First-principles data

Calculations on tetragonal P42/nmc Hf0.5Zr0.5O2 with Ho substituting 18.8% of the cation sites and charge-compensating vacancies on 4.69% of the O sites (stress-free, one quasi-random Hf13Zr13Ho6O61 cell) with HSE (remark: not checked against measurements; the tetragonal cell is distorted, and is tetragonal only on average; nearer to cubic than to tetragonal) yield a ⟨ε∞⟩ of 4.42.

With HSE, we obtain for the La_Zr–Si_Hf center in HfZrO4 (Pc) (polar orthorhombic phase, Hf and Zr in alternate (001) planes, charge 0, spin 1/2, about C1 symmetry, nucleus: La with 8 O at 2.31 to 2.72 Å, part of the defect, 4.41 Å from the atom with the most spin) (remark: a lower, rearranged state exists; the isotropic part lacks core polarization) an A_iso(¹³⁹La) of -0.51 MHz and a ¹³⁹La dipolar hyperfine term A_dip (A∥ = A_iso + 2A_dip) of 0.23 MHz.

Calculations on an O vacancy near the interface of HfO2/SiO2 on Si(001) (model 2) (0.1 Å into the amorphous SiO2 from interface 3, the second interface of SiO2 with HfO2, at a site bonded to 1 Hf + 1 Si) with TASK (remark: one site in one model; shallow levels aren't counted; a nearby site is lower; a lower state of another sort isn't counted; includes a wider rearrangement of the stack) yield a stable charge state q for EF = EV (Si) of 2 e and a defect charge state with the Fermi level at the Si conduction band edge of 0.00 e.

With RPBE ΔSCF on r²SCAN+rVV10 geometries, we obtain for an O atom (bonded to S, and to Co of the surface) of intact adsorbed MeSO3H on clean Co(0001) surface (coverage 1.19 per nm²) (remark: its lab check passed, but had no case like this; at best metastable, as a reacted form is lower) an O 1s BE (vs. EF, one-point calibration to experiment) of 532.13 eV.

Calculations on the recoil ejection of HfCl2 from the surface of m-HfO2(-111) surface, modified from bare by replacing O with 2 Cl (5.3 nm⁻²) (kick along the outward normal to the group HfCl2 as a whole with ligands that it shared with its neighbours, which has 4 Hf-O and 2 Cl-Hf bonds to the surface and whose Hf lies 5.73 Å below the highest atom, 1.31 nm² cell at 0 K, one trajectory after a recoil of 19.99 eV, the departing fragment being the kicked atoms with any ligands that hung on them, less any that have broken away) with r²SCAN molecular dynamics (remark: may be off, as the trajectory didn't conserve energy well) yield a Δz_frag at t = 363.38 fs of 6.53 Å, a Δz_frag at t = 404.12 fs of 7.01 Å, a Δz_frag at t = 448.19 fs of 7.52 Å and a Δz_frag at t = 492.64 fs of 8.02 Å.

With ωB97X-D3(BJ), we obtain for the entrance-channel complex of the gas-phase Mo(CH2CHCHCH2)2 + Si2H6 → Mo(CH2CHCHCH2)2(SiH3)2 oxidative addition (triplet) a net spin population on the first reactant fragment of 1.77.

With RPBE on rescaled r²SCAN geometries, we obtain for a free-standing [100] nanowire (d = 0.97 nm) of Mo3Al (Pm-3n) (24 atoms per repeat, as Al6Mo18, 300 K, current along the wire) (remark: not checked against measurements; functionals differ widely on its moments) a ballistic conductance Gb of 5.56 G₀, a ballistic conductance per unit cross-sectional area of 0.577 ×10¹⁵ S/m², a ballistic conductance per unit area normalised by its bulk value of 1.02, a conductivity normalised by its bulk value at the same constant τ of 0.717 and a majority-spin fraction of the ballistic conductance of 60 %.

With PBEsol ΔSCF on r²SCAN+rVV10 geometries, we obtain for a C atom (in C6H18N3Zr; bonded to 2 H, N and C; one of 2 alike) of the adsorbed product of the step O-Zr(NEtMe)3* + NH3 → O-Zr(NH2)(NEtMe)2* + HNEtMe (earlier: Zr(NEtMe)4 binds at O-H and loses NEtMe as HNEtMe) on α-cristobalite SiO2(101) with 4.9 single silanols per nm² (coverage 0.61 per nm²) (remark: not checked against measurements; the product may have lower forms) a C 1s core-electron binding-energy shift referenced to the C with 2 H, N and C neighbours in gas-phase TEMAZr of -0.10 eV.

Calculations on the reaction Al(C2H5)* + 2 F* → Al vacancy + AlF2(C2H5)(g) at a top Al atom (originally bonded to 5 F) on α-AlF3 (11-20) surface (1.39 nm² cell) with RPBE//r²SCAN+rVV10 (remark: not checked against measurements) yield an energy change on desorption of the etch product of 1.93 eV.

Calculations on monoclinic Hf0.5Zr0.5O2, space group P21/c, with Ge on 6.25% and Ce on 6.25% of cation sites (stress-free, one quasi-random Hf14Zr14Ge2Ce2O64 cell) with r²SCAN+rVV10 (remark: not checked against measurements) yield a shortest pseudocubic lattice parameter of 5.132 Å, an intermediate pseudocubic lattice parameter of 5.132 Å and a longest pseudocubic axis of 5.377 Å.

Calculations on adsorbed SiH3SiH2 on Mo(321) with preadsorbed I at 6.3 atoms/nm² (1.11 nm² cell) with optB88-vdW//rev-vdW-DF2 (remark: the same calculation in rev-vdW-DF2 missed its lab check on clean surfaces; the layer rearranges into a higher form than its reference, and a lower one may exist; an adsorbate has partly split; an adsorbed state may be short-lived) yield an adsorption energy penalty vs. the clean surface (positive = weaker binding) of 1.67 eV.

With r²SCAN+rVV10, we obtain for a tetragonal PbTiO3(001) thin film (space group P4mm) with copper (001) top and bottom electrodes shorted together (17 cation planes thick, ending in TiO2, fcc Cu strained to fit the film, abrupt single-domain model, planes counted from the interface that the polarization points away from) (remark: not checked against measurements; the electrode is strained by up to 8.7%) a layer-projected DOS at the Fermi energy, cation layer 7 of 0.00033 per eV per cation, a layer-projected DOS at the Fermi energy, cation layer 8 of 0.00024 per eV per cation, a layer-projected DOS at the Fermi energy, cation layer 9 of 0.017 per eV per cation, a layer-projected DOS at the Fermi energy, cation layer 10 of 0.0015 per eV per cation, a layer-projected DOS at the Fermi energy, cation layer 11 of 0.18 per eV per cation and a layer-projected DOS at the Fermi energy, cation layer 12 of 0.0040 per eV per cation.

Calculations on an O atom (bonded to 2 Ga and 1 Zn at 1.80 to 2.00 Å) in amorphous mixed oxide of indium, gallium and zinc in the atomic proportions 1:3:2 (defect-free, quenched sample 6) with LAK on r²SCAN geometries (remark: such values missed their lab check; a learned potential made the glass; the sign means little, as η is near 1) yield a ¹⁷O quadrupolar coupling constant C_Q of 5.15 MHz.

With transition-state theory with Eckart tunneling on r²SCAN-D4//ωB97X-D3(BJ), we obtain for the gas-phase insertion SiH(CH3)3 + GeH2 → CH3GeH2SiH(CH3)CH3 (remark: the same calculation in ωB97M-V missed its lab check on rates; may be far slower at low pressure) a log10 k at 100 °C (high-pressure limit, k in cm³ molecule⁻¹ s⁻¹) of -20.6, a log10 k at 200 °C (high-pressure limit, k in cm³ molecule⁻¹ s⁻¹) of -19.2, a log10 k at 300 °C (high-pressure limit, k in cm³ molecule⁻¹ s⁻¹) of -18.3 and a log10 k at 400 °C (high-pressure limit, k in cm³ molecule⁻¹ s⁻¹) of -17.6.

With HSE, we obtain for the point defect Os_In in bixbyite In2O3 (charge +1, spin 1, on the In site with 6 O at a mean 2.18 Å, about Ci symmetry, nucleus: Os with 6 O at 1.99 to 2.05 Å, part of the defect and with the most spin) (remark: transition-metal guests' couplings missed their lab check; much of the isotropic part may be the PAW potential's error; the PAW potential made test molecules' isotropic parts too large; the orbital term is left out, and may be large; the isotropic part lacks core polarization; in a test radical the isotropic part was over 25% off the all-electron value) a principal ¹⁸⁹Os hyperfine coupling constant (smallest in magnitude) of -251 MHz, a ¹⁸⁹Os A-tensor principal component (middle by magnitude) of -365 MHz and a strongest principal component of the osmium-189 hyperfine interaction of -379 MHz.

Calculations on an O atom (neighbours Ga at 1.89 Å (which has 4 O), Zn at 1.93 Å (4 O), Zn at 1.96 Å (4 O); 2.8 Å from the defect) at an O vacancy holding one H (charge -1; as H on metal; the missing O was bonded to 1 Ga and 2 Zn; nearest metals Zn at 1.2 Å, Zn at 1.8 Å, Ga at 1.9 Å, Zn at 3.3 Å and Ga at 3.8 Å) in amorphous InGaZnO4 of low density (5.53 g/cm³) with r²SCAN (remark: such values missed their lab check; a learned potential made the glass; it may ionize in a larger cell; metals trap two of the electrons, and in HSE06 such forms are almost never as stable as charge +1) yield a ¹⁷O quadrupolar coupling constant C_Q of 3.41 MHz and a ηQ of 0.70.

With r²SCAN, we obtain for dissolved Ir in TiSi (Pnma) (rich limits set by the pure elements or spontaneous vacancies, ignoring other compounds) (remark: not checked against measurements) an activation energy for interstitial diffusion at equilibrium under Ti-rich conditions, referenced to the most stable site of 5.68 eV and an activation energy for interstitial diffusion at equilibrium under Si-rich conditions, referenced to the most stable site of 4.56 eV.

Calculations on Ag on Ga's site in zinc-blende GaAs (F-43m) (charge -1, spin 1/2, about C1 symmetry, nucleus: As with 3 Ga at 2.42 to 2.44 Å and 1 Ag at 2.55 Å, with the most spin) with DD-PBE0 on HSE06 geometries (remark: sensitive to the k-mesh; the isotropic part lacks core polarization) yield a Fermi contact hyperfine constant of ⁷⁵As of 105 MHz and an axial component T of the As-75 hyperfine tensor (A∥ = a_iso + 2T) of 86.9 MHz.

Calculations on the 8-formula-unit SrTiO3 perovskite supercell with 5 Sn substituted for Ti (one quasi-random cell, stress-free, space group P1, pseudocubic axes a ≤ b ≤ c) with DFT-LDA (remark: the same calculation in r2SCAN+rVV10 missed its lab check; the cell is polar, so this may be a frozen ferroelectric's response; omits the quantum motion that keeps real SrTiO3 non-polar) yield a soft-mode fraction of the ionic dielectric constant along a of 0.12.

Calculations on CdTe (F-43m) (in shear on (001) along [100], other stresses relaxed) with HSE06 on r²SCAN geometries (remark: the same calculation in r2SCAN missed its lab check) yield an estimated ideal shear strength (ISS) at the peak strain from r2SCAN of 5.58 GPa.

With optB88-vdW//rev-vdW-DF2, we obtain for CH3CH2I(ads) on Ru(0001) at a preadsorbed hfac coverage of 1.3 nm⁻² (1.59 nm² cell, hfac: hexafluoroacetylacetonate) (remark: the same calculation in rev-vdW-DF2 missed its lab check on clean surfaces) an adsorption energy E_ads (negative = bound) of -1.76 eV.

Calculations on the Ga_Ti–Va_O center in rutile TiO2 (charge +1, atom: O with 1 Ga at 1.89 Å and 2 Ti at 1.90 to 2.05 Å, 1.9 Å from the defect) with r²SCAN yield a ground-state Bader charge of O of -1.22 e and a Δq_Bader(O) relative to the pristine bulk of -0.05 e.

Calculations on the aqueous complexation reaction [Hf(C3H2O4)(OH)4]²⁻ + C3H4O4 = [Hf(C3H2O4)2(OH)2]²⁻ + 2 H2O (ligand, in any protonation state: malonate) with r²SCAN-D4/SMD//B3LYP-D4 with no outer waters (remark: not checked against measurements, and ωB97M-V/SMD's mean absolute error on binding constants is 9.3 log units) yield a base-10 logarithm of the equilibrium constant at 25 °C of 15.1.

Calculations on Cr on Si's site in Si2N2O (Cmc21) (charge +1, spin 1/2, about C1 symmetry, nucleus: Si with 1 O at 1.61 Å and 3 N at 1.71 to 1.76 Å, 2.97 Å from the atom with the most spin) with r²SCAN on HSE06 geometries yield a site spin magnetisation (Voronoi-cell integration) of 0.005 electrons.

Calculations on polar orthorhombic (Pca21) Hf0.5Zr0.5O2 with Mg on 6.25% of the cation sites and compensating vacancies on 3.12% of the O sites (clamped to the polar phase's (001) plane at -2% biaxial strain, in its own lowest orientation, one quasi-random Hf15Zr15Mg2O62 cell) with DFT-LDA (remark: not checked against measurements) yield a shortest pseudocubic lattice parameter of 4.902 Å, an intermediate pseudocubic lattice parameter of 5.063 Å and a longest pseudocubic axis of 5.202 Å.

With r²SCAN+rVV10//rev-vdW-DF2, we obtain for the reaction Pt(CH2CHCH2)2* → Pt(CH2CHCH2)* + CH2CHCH2* on Si-terminated PtSi(011) (axes b < a < c) precovered with 3.8 CH2CHCH2 per nm² (1.58 nm² cell) (remark: the same calculation in rev-vdW-DF2 missed its lab check on clean surfaces' barriers; the layer rearranges into a higher form than its reference, and a lower one may exist; no saddle, and the path may rise further) an activation energy along the proposed path, from the adsorbed reactant of 0.52 eV.

Calculations on Sb diffusion by exchange with a vacancy in Ti2N (P42/mnm) (on Ti's site, paired with a vacancy of Ti) with r²SCAN (remark: not checked against measurements; activation energies built on it missed their lab check) yield a barrier to long-range 3D migration of 2.80 eV and a highest saddle-point energy for solute jumps, relative to the most stable solute–vacancy pair of 2.21 eV.

Calculations on an O vacancy (charge +2; 1.1 Å into the amorphous Al2O3 from the interface at the Ga face (0001) of GaN; nearest its centre are Al at 2.3 Å, Ga at 2.4 Å and O at 2.6 Å) in a stack of Al2O3-on-GaN heterostructure with (0001) substrate orientation with PBEsol on HSE06 geometries (remark: atoms' shifts narrowly missed their lab check; one small model of the interface; the glass has partly ordered; includes a wider rearrangement of the stack) yield an initial-state shift in the 1s binding energy of one oxygen atom caused by the defect centered 3.0 Å away of 0.50 eV, an initial-state shift in the 1s binding energy of one nitrogen atom caused by the defect centered 3.0 Å away of 0.98 eV, an initial-state shift in the 1s binding energy of one nitrogen atom caused by the defect centered 3.1 Å away of 0.83 eV, an initial-state shift in the 1s binding energy of one oxygen atom caused by the defect centered 3.2 Å away of -0.46 eV, an initial-state shift in the 2p binding energy of one gallium atom caused by the defect centered 3.4 Å away of 0.50 eV and a defect-induced chemical shift of the aluminum 2p binding energy (initial state, one atom, 3rd highest value among 3 environments at 3.5 Å from the defect centre) of -0.37 eV.

Calculations on the reaction Rh(EtCp)(cod)* → Rh(cyclo[C(CHCH3)CHCHCHCH])(cod)* + H* on Rh(211) precovered with 7.3 CO per nm² (1.78 nm² cell, cod: 1,5-cyclooctadiene) with harmonic transition-state theory on r²SCAN+rVV10//rev-vdW-DF2 (remark: the same calculation in rev-vdW-DF2 missed its lab check on clean surfaces' barriers; the barrier may be too high, as the path starts above the reactants' lowest state; the slab's lower magnetic state isn't used; may be too fast, as any rise to the separated fragments isn't counted) yield a base-10 logarithm of the forward reaction rate constant in s⁻¹ at 200 °C of 2.6, a base-10 logarithm of the forward reaction rate constant in s⁻¹ at 300 °C of 4.2, a base-10 logarithm of the forward reaction rate constant in s⁻¹ at 400 °C of 5.4 and a decadic logarithm of the reactive sticking coefficient at 300 °C in the absence of blocking by the layer of 0.0.

With r²SCAN ΔSCF on r²SCAN+rVV10 geometries, we obtain for a B atom (in BCl; bonded to Cl, and to 4 Ta of the surface) of reacted BCl3 (split into BCl (on Ta) and 2 × Cl (on Ta)) on clean Ta(110) surface (coverage 0.81 per nm²) (remark: its lab check passed, but had no case like this; other products may be lower) a B 1s BE (vs. EF, one-point calibration to experiment) of 188.00 eV.

Calculations on an O atom (neighbours Ga at 1.82 Å (which has 4 O), Zn at 1.91 Å (4 O), Ga at 1.92 Å (5 O)) in amorphous gallium zinc oxide with an atomic Ga:Zn ratio of 5:1 (defect-free, quenched sample 4, 1 eV broadening, energy scale calibrated to ZnO's measured peak) with LAK with a full core hole on r²SCAN geometries (remark: not checked against measurements; a learned potential made the glass) yield a peak absorption cross section at the oxygen K edge (1st peak out of 4) of 1.09 Mb, an O K-edge XAS peak cross-section (peak 2 of 4) of 0.81 Mb, an O K-edge NEXAFS cross section at the 3rd of 4 maxima of 0.63 Mb and an O K-edge XAS intensity at the top of peak 4 of 4 (as a cross section) of 0.42 Mb.

Calculations on an O atom (bonded to 4 Zn; 3.02 Å from the defect) at an O vacancy with one H 3.7 Å away (charge -1; as H on metal; the missing O was bonded to 4 Zn; the metals nearest to the vacant site are Zn at 1.3 Å, Zn at 1.7 Å, Zn at 1.7 Å, Zn at 2.8 Å and In at 3.3 Å) in amorphous indium zinc oxide with an atomic In:Zn ratio of 1:3 with LAK on r²SCAN geometries (remark: such values missed their lab check; a learned potential made the glass; it may ionize in a larger cell; metals trap two of the electrons, and in HSE06 such forms are almost never as stable as charge +1; includes a lasting rearrangement of the glass) yield a ¹⁷O quadrupolar coupling constant C_Q of 2.54 MHz.